Within spin-polarised G₀W₀@r2SCAN, VB2O4 (space group P2_1) (start: r²SCAN) is found to have a lowest empty d level relative to the conduction band minimum (G0W0 on top of r²SCAN) of 0.00 eV.

Within spin-polarised G₀W₀@r2SCAN, cubic perovskite potassium vanadium trifluoride (start: r²SCAN) is found to have a lowest empty d level relative to the conduction band minimum (G0W0 on top of r²SCAN) of 2.03 eV.